non-crystalline MgAl2O4, reaction Al-O + H2O → Al-OH + H-O of one molecule with one Al-O bond, at one 1.82 Å bond picked as typical, with the attacked Al bonded to 5 O, and the leaving O to 2 Al and 1 Mg at angles of 98° and 116° to the bond by rev-vdW-DF2 on r2SCAN+rVV10 geometries (remark: the same calculation in r2SCAN+rVV10 missed its lab check on reaction energies; a learned potential made the glass; other bonds change too; the search is unsure in glasses with a metal; the molecule falls apart with no barrier; includes a lasting rearrangement of the glass) => ΔE_r with respect to the isolated gas molecule and the empty glass host (exothermic if < 0) 0.46 eV
dimerized Ge(100)-(2×1) with one terminal Ge-F bond per dimer atom, etch step (*Ge)GeF3 + HF(g) → *GeH + GeF4(g) (HF breaking the last Ge-Ge back bond; once the site has reacted with 2 F2), 1.28 nm² cell by rev-vdW-DF2//r2SCAN+rVV10 (remark: not checked against measurements; may include the relief of strain in an etched pit) => net energy change from isolated reactants to isolated products 0.42 eV
SiI2CH2CHCH2_ad → SiICH2CHCH2_ad + I_ad on PtSi (011) (Si-terminated, axes b < a < c) by optB88-vdW//rev-vdW-DF2 (remark: not checked against measurements) => reaction energy E_rxn, non-interacting separate adsorbates -0.39 eV
bare Ru(0001), reaction HfCl4 → HfCl3* + Cl* at a full inhibitor layer of HCOOH (bound by HCOOH → CHO2* + ½ H2; 7.6 per nm²), less one molecule per cell,, 1.57 nm² cell by r2SCAN+rVV10 (remark: not checked against measurements; the inhibitors move aside, over an unknown barrier) => energy of the adsorbed products relative to the separated reactants -0.74 eV